DFT results

- suspended 6-cation-layer-thick TiO2 membrane cut parallel to the (101) plane of anatase (I41/amd), p(2×1), clean surfaces, 1 Si on Ti sites per 39 Å², dopants one cation layer below the surface: one-shot HSE06 on r2SCAN+rVV10 orbitals and geometries (remark: not checked against measurements) solution energy (taking up α-cristobalite and giving off rutile TiO2) 1.136 eV per Si
- a free-standing (-111) film of 6 cation layers cut from monoclinic (P21/c) Hf0.5Zr0.5O2, Hf and Zr in alternate planes, 2×1 cell, bare, doped with 1 Si for Hf per 88 Å² cell, dopants in the second cation layer: one-shot HSE06 on r2SCAN+rVV10 orbitals and geometries (remark: not checked against measurements) ΔE_sol (reactant α-cristobalite, product m-HfO2) 2.314 eV per Si